[GGA-PBE] ordered FeS0.5Se0.5 in C222: density = 4.895 g/cm³, mean distance to the nearest neighbour = 2.270 Å, lattice constant a = 5.386 Å, lattice constant b = 5.455 Å, lattice constant c = 5.143 Å, mean distance from the Fe site to its 4 nearest neighbours = 2.311 Å
[GGA-PBE] ordered CdSe0.5Te0.5 in R-3m: density = 6.824 g/cm³, mean distance to the nearest neighbour = 2.938 Å, lattice constant a = 4.177 Å, lattice constant c = 20.84 Å, mean distance from the Cd site to its 6 nearest neighbours = 2.974 Å
[r²SCAN] CdCa2H6 in I4/mmm: density = 3.217 g/cm³, mean distance to the nearest neighbour = 2.079 Å, lattice constant a = 3.955 Å, lattice constant c = 13.11 Å, mean distance from the Cd site to its 6 nearest neighbours = 1.945 Å
[GGA-PBEsol] ordered Cd0.5Zn0.5O in R3m: density = 6.257 g/cm³, mean distance to the nearest neighbour = 2.040 Å, lattice constant a = 3.365 Å, lattice constant c = 34.06 Å, mean distance from the Cd site to its 4 nearest neighbours = 2.169 Å
[GGA-PBEsol] SnTiSe in P3m1: density = 6.687 g/cm³, mean distance to the nearest neighbour = 2.626 Å, lattice constant a = 3.342 Å, lattice constant c = 6.304 Å, mean distance from the Se site to its 3 nearest neighbours = 2.490 Å
[GGA-PBE] RuBiO3 in R3c: density = 9.640 g/cm³, mean distance to the nearest neighbour = 2.128 Å, lattice constant a = 5.794 Å, lattice constant c = 12.73 Å, mean distance from the Ru site to its 6 nearest neighbours = 2.071 Å
[GGA-PBE] ordered Ba0.5Ca0.5RuO3 in Imm2: density = 6.262 g/cm³, mean distance to the nearest neighbour = 2.107 Å, lattice constant a = 5.651 Å, lattice constant b = 7.903 Å, lattice constant c = 5.647 Å, mean distance from the Ca site to its 12 nearest neighbours = 2.820 Å
[rev-vdW-DF2] WReSe2Te2 in P-6m2: density = 9.338 g/cm³, mean distance to the nearest neighbour = 2.631 Å, lattice constant a = 3.482 Å, lattice constant c = 13.26 Å, mean distance from the Re site to its 6 nearest neighbours = 2.534 Å
[GGA-PBEsol] AgCu2Al in F-43m: density = 8.075 g/cm³, mean distance to the nearest neighbour = 2.596 Å, lattice constant a = 5.995 Å, mean distance from the Al site to its 8 nearest neighbours = 2.596 Å
[GGA-PBE] Al4CuMgO8 in F-43m: density = 3.945 g/cm³, mean distance to the nearest neighbour = 1.937 Å, lattice constant a = 8.169 Å, mean distance from the Cu site to its 4 nearest neighbours = 1.976 Å
[GGA-PBE] GaSc2BBi4 in P3m1: density = 6.516 g/cm³, mean distance to the nearest neighbour = 2.689 Å, lattice constant a = 4.334 Å, lattice constant c = 15.77 Å, mean distance from the Sc site to its 4 nearest neighbours = 2.892 Å
[rev-vdW-DF2] WNbSe4 in P-6m2: density = 7.679 g/cm³, mean distance to the nearest neighbour = 2.569 Å, lattice constant a = 3.375 Å, lattice constant c = 12.99 Å, mean distance from the Se site to its 3 nearest neighbours = 2.569 Å